compound & space group & case & theory & remark & result \\
\hline
hydroxylated wz-ZnO(0001) (5.6 μ-OH nm⁻²) & - & surface Zn atom (bonded to 4 O; 1.2 Å below the adsorbate-free surface's top heavy atom; one of 3 alike) beside the adsorbed product of the step O-H* + InMe2(dmp) → O-InMe(dmp)* + CH4 (dmp = 3-dimethylaminopropyl), adsorption density 0.92 nm⁻² & PBEsol ΔSCF on r2SCAN+rVV10 geometries & its lab check passed, but had no case like this; the slab has an unscreened polarization field; the slab's own field lowers the top's lines by roughly 0.2 eV against the substrate's; its calibration, in a metal, may not carry over; the product may have lower forms & Zn 2p3/2 binding energy (referenced to the vacuum level of the adsorbate-free surface, calibrated to one measured line) 1024.59 eV \\
silicon-rich amorphous SiN:H containing 13 at.% hydrogen (modeled as Si$_{52}$N$_{56}$H$_{16}$) & - & reaction Si-H + NH3 → Si-NH2 + H2 of one molecule with one Si-H bond, single site chosen for low TS energy, bond length: 1.48 Å, attacked Si coordination: 1 H + 3 N, leaving H coordination: 1 Si & transition-state theory on r2SCAN+rVV10 & not checked against measurements; the glass is a bond-switching model; other bonds change too; may be several orders of magnitude too high; includes the molecule's move from another atom, where it may react more easily; rough, as the saddle's unstable mode wasn't resolved; a higher saddle may lie on the way; no tunnelling or back reaction & log10(k/s⁻¹) at 25 °C, with the molecule already next to the bond -8.5 \\
hexagonal hafnium diboride & P6/mmm, No. 191 & Zn$_{i}$ diffusion & PBEsol on r2SCAN geometries & not checked against measurements & E$_{int}$ − E$_{min}$, with E$_{int}$ for the true interstitial and E$_{min}$ for the lowest-energy form, on a host site 3.09 eV \\
hydroxyl-terminated monoclinic HfO$_2$ ($\bar{1}$11) (terminal OH: 2.3 nm⁻², bridging OH: 2.3 nm⁻², H$_2$O: 2.3 nm⁻²) & - & Hf atom (in C12H33HfN4; bonded to 4 N, and to 2 O of the surface) of reacted Hf(NEtMe)4 (turned into C12H33HfN4 (with H from the slab, on Hf and O)), adsorption density 0.76 nm⁻² & HSE06 ΔSCF on r2SCAN+rVV10 geometries & its lab check passed, but had no case like this; its calibration, in a metal, may not carry over; other products may be lower; less sure for a transition metal in a compound & Hf 4f7/2 binding energy (referenced to the vacuum level of the adsorbate-free surface, calibrated to one measured line) 20.77 eV \\
the reaction PtCl2(CO)2* → PtCl(CO)2* + Cl* on Si-terminated PtSi(011) (axes b < a < c) precovered with 3.8 CH3 per nm² & - & 1.58 nm² cell & optB88-vdW//rev-vdW-DF2 & the same calculation in rev-vdW-DF2 missed its lab check on clean surfaces' barriers; only an estimate, as no saddle converged; further bonds break past the saddle & E$_{TS}$ relative to the gas-phase reactant -1.67 eV \\
reaction MoH2Cp2* + H* → MoH2(Cp)* + CpH* on Mo/Si-terminated tetragonal MoSi2(110) & - & - & harmonic transition-state theory on optB88-vdW//rev-vdW-DF2 & the same calculation in rev-vdW-DF2 missed its lab check on barriers; only an estimate, as no saddle converged & base-10 logarithm of the per-site forward rate constant in s⁻¹ at 200 °C and unit coverages 1.8; base-10 logarithm of the per-site forward rate constant in s⁻¹ at 300 °C and unit coverages 3.6; base-10 logarithm of the per-site forward rate constant in s⁻¹ at 400 °C and unit coverages 4.9; common logarithm of the rate constant of the back reaction in s⁻¹ per site, at 300 °C and unit coverages 2.2 \\
interstitial Co in OH-containing a-SiO$_2$ at one OH group per six Si & - & q = 0, ensemble mean over amorphous models, lowest-energy site in each & DD-PBE0 on r2SCAN geometries & not checked against measurements; the glass is a bond-switching model & formation energy with μ_Co set to the energy of an isolated Co atom -1.82 eV \\
In-Ga-Zn oxide (amorphous, 10:1:1 metal atomic ratio) & - & O atom (bonded to 4 In; 3.87 Å from the defect) at an O vacancy holding two H (charge 0; as two H on metals; the missing O was bonded to 3 In and 1 Ga; nearest metals Ga at 1.8 Å, In at 2.3 Å, In at 2.4 Å, In at 2.5 Å and In at 3.6 Å) & r²SCAN & such values missed their lab check; a learned potential made the glass; includes a lasting rearrangement of the glass & ¹⁷O quadrupolar coupling constant C_Q -2.68 MHz; η (EFG) 0.82 \\
subsurface F_i in Mo$_3$Si(110) (Si termination) & - & 10.3 F/nm² adlayer (7 per cell), weakest-bound atom placed in its most stable position at most 2.15 Å beneath the surface, all others adsorbed & BEEF-vdW on rescaled rev-vdW-DF2 geometries & the same calculation in rev-vdW-DF2 missed its lab check on pure metals; reference state: metastable, as a structure with another adatom moved lies lower & relative energy vs. surface F 4.93 eV \\
gaseous ZnEtPh & - & name: ethyl(phenyl)zinc & binary-encounter-Bethe (BEB) theory on G0W0 levels//ωB97X-D3(BJ) & not checked against measurements & ⟨σ$_{ion}$ v⟩ for Maxwellian electrons at kT_e = 2 eV 8.5e-16 m³/s; ⟨σ$_{ion}$ v⟩ for Maxwellian electrons at kT_e = 3 eV 6e-15 m³/s; ⟨σ$_{ion}$ v⟩ for Maxwellian electrons at kT_e = 5 eV 3.5e-14 m³/s; ⟨σ$_{ion}$ v⟩ for Maxwellian electrons at kT_e = 10 eV 1.7e-13 m³/s \\
gaseous InEt2(hmds) & - & name: (bis(trimethylsilyl)amido)diethylindium (INCA-1) & G0W0@ωB97X-D3(BJ)//ωB97X-D3(BJ) & - & binding energy of occupied level 1, counted from the highest, with levels of like energy grouped 8.2 eV \\
amorphous In-Ga oxide (In:Ga = 1:1) & - & O atom (bonded to 2 In and 2 Ga; 2.89 Å from the defect) at an O vacancy with one H 2.1 Å away (charge -1; as H on metal; the missing O was bonded to 3 Ga; the metals nearest to the vacant site are Ga at 1.7 Å, In at 1.7 Å, Ga at 2.7 Å, Ga at 3.3 Å and Ga at 3.4 Å) & r²SCAN & not checked against measurements; a learned potential made the glass; metals trap two of the electrons, and in HSE06 such forms are almost never as stable as charge +1; includes a lasting rearrangement of the glass; without the cell's charged background, about 0.2 eV higher per unit of positive charge; with the core hole its sign may differ & initial-state ΔBE(O 1s) vs. the O mean in the defect-free film 0.15 eV; O 1s BE shift (initial state only, same atom, defective minus pristine) -0.04 eV \\
gallium(III) phosphide & - & silicon incorporated on the gallium sublattice paired with a missing phosphorus atom, charge +1, spin 1/2, about Cs symmetry, nucleus: Ga with 4 P at 2.35 to 2.39 Å, 3.91 Å from the atom with the most spin, mean of 2 alike & r2SCAN on HSE06 geometries & this charge is never the stable one & ∫(ρ↑ − ρ↓) dV over the atom's Voronoi cell 0.024 electrons \\
In-Ga-Zn oxide (amorphous, 3:1:2 metal atomic ratio) & - & Zn atom (bonded to 5 O; 3.65 Å from the defect) at an O vacancy (charge +2; the missing O was bonded to 4 In; nearest metals In at 2.3 Å, In at 2.4 Å, In at 2.5 Å, In at 2.6 Å and Ga at 3.5 Å) & HSE06 on r2SCAN geometries & such values missed their lab check; a learned potential made the glass & electric quadrupole interaction constant C_Q(⁶⁷Zn) 18.7 MHz \\
diffusion of the pair of substitutional P and a vacancy on Al sites along the Σ3 (111)[1-10] symmetric tilt grain boundary in CsCl-type IrAl & - & - & GGA-PBEsol & not checked against measurements & defect segregation energy with respect to bulk IrAl (negative = bound) -0.50 eV \\
Ir(chd)(ads) → Ir(cyclo[CH$_2$CHCHCHCHCH])(ads) + H(ads) on Ir(100) & - & chd: 1,3-cyclohexadiene & harmonic transition-state theory on rev-vdW-DF2 & this method missed its lab check on barriers & log10 of the forward rate constant in s⁻¹ at 200 °C 8.8; log10 of the forward rate constant in s⁻¹ at 300 °C 9.3; log10 of the forward rate constant in s⁻¹ at 400 °C 9.6; common logarithm of the rate constant of the back reaction in s⁻¹ per site, at 300 °C and unit coverages 4.9 \\